Calculated properties

clean W(110), surface W atom (bonded to 10 W, and to Al of the adsorbate; level with the adsorbate-free surface's top heavy atom; one of 4 alike) beside the adsorbed product of the step AlMe2* → AlMe* + Me* (earlier: AlMe3 monomer dissociates at its bond to Me), coverage 0.88 per nm² | r²SCAN+rVV10 (remark: the product may have lower forms) | shortest W–W bond: 2.66 Å | longest W–W bond length: 3.26 Å | d(W–Al_ads): 2.64 Å